rev-vdW-DF2 predicts that Nb on W's site beside an adatom of H in free-standing monolayer 2H-WS2 (remark: the same atoms are lower as another defect; not checked against measurements) has an association energy (neutral pair from neutral constituents, positive if bound) of 1.56 eV.
DFT (r2SCAN) gives V_Sc–V_Al complex in ScAl (Pm3̄m) (remark: not checked against measurements; uses lower magnetic states in which it wasn't relaxed) an association energy (Al vacancy and Sc vacancy, positive if bound) of -0.06 eV.
DFT-PBEsol predicts that Li on Al's site paired with one Al vacancy in Al3Li (Pm-3m) (remark: not checked against measurements) has an association energy (Al vacancy and Li on Al's site, positive if bound) of 0.07 eV.
rev-vdW-DF2 gives vacancy–substitutional complex V_Te–W_Mo in a freestanding 2H-MoTe₂ sheet (remark: not checked against measurements) an association energy (neutral pair from neutral constituents, positive if bound) of 0.05 eV.
RPBE gives substitutional Co on the Si sublattice paired with a single Si vacancy in CoSi (P2₁3) (remark: not checked against measurements; uses lower magnetic states in which it wasn't relaxed) an association energy (Si vacancy and Co on Si's site, positive if bound) of 0.10 eV.
DFT-PBEsol predicts that substitutional Al on the Ru sublattice paired with a single Ru vacancy in RuAl (Pm3̄m) (remark: not checked against measurements; uses lower magnetic states in which it wasn't relaxed) has an association energy (Ru vacancy and Al on Ru's site, positive if bound) of 0.16 eV.
DFT-PBEsol gives substitutional Ni on the Al sublattice paired with a single Al vacancy in Al₃Ni (Pnma) (remark: not checked against measurements; its lowest form is Ni vacancy plus 2 × Ni on Al's site) an association energy (Ni vacancy and 2 × Ni on Al's site, positive if bound) of 0.81 eV.
r²SCAN+rVV10 gives the O_Se + V_Se pair on opposite faces of a free-standing 2H-MoSe₂ monolayer (remark: not checked against measurements) an association energy (neutral pair from neutral constituents, positive if bound) of 0.24 eV.
RPBE gives substitutional Hf on the Si sublattice paired with a single Si vacancy in HfSi₂ (Cmcm) (remark: not checked against measurements) an association energy (Si vacancy and Hf on Si's site, positive if bound) of 0.02 eV.
rev-vdW-DF2 predicts that Cr on W's site beside O on Se's site in free-standing monolayer 2H-WSe2 (remark: its spin or shape changed in this method; not checked against measurements) has an association energy (neutral pair from neutral constituents, positive if bound) of -0.12 eV.
RPBE predicts that V_Al–V_Ti complex in Al₂Ti (Cmmm) (a < b setting) (remark: not checked against measurements) has an association energy (Al vacancy and Ti vacancy, positive if bound) of 0.09 eV.
r²SCAN+rVV10 gives W on Mo's site beside an adatom of H in free-standing monolayer 2H-MoS2 (remark: not checked against measurements) an association energy (neutral pair from neutral constituents, positive if bound) of 0.00 eV.